Computed values

Calculations on Al3CuN2O2 [P-3m1] with HSE06 yield a theoretical least direct gap of 4.13 eV.
With HSEsol, we obtain for Rh2Si3Te3 [R-3] a theoretical least direct gap of 1.14 eV, a theoretical band gap with spin-orbit coupling of 0.89 eV, a density of 6.75 g/cm³ and an energy above competing phases of 21 meV/atom.